Calculated properties

compound; space group; theory; result
C12H24MnN10O8; P-1; r2SCAN+rVV10; "electron mass (at 18° from a) 4.2 m_e; electron mass (at 12° from the normal to the ab plane) 9.1 m_e; electron mass (at 18° from the normal to the ac plane) 12 m_e"
C6H16Cl2N2; P21/c; r2SCAN+rVV10; "electron mass (at 16° from a) 0.88 m_e; electron mass (along b) 2.0 m_e; electron mass (at 16° from the normal to the ab plane) 2.0 m_e"
calcium-ferrite-type CaCr2O4; -; r2SCAN+U; "electron mass (along b) 5.0 m_e; electron mass (along a) 11 m_e"
MgCm2VO6; C2/m; r2SCAN+U; "electron mass (at 9° from a) 2.8 m_e; electron mass (at 9° from the normal to the ab plane) 3.5 m_e; electron mass (along b) 3.7 m_e"